DFT results

## ordered Hg0.5Zn0.5S [P3m1, no. 156]
HSE06@PBE results
calculated smallest valence-to-conduction band gap at the same k-point: 1.454 eV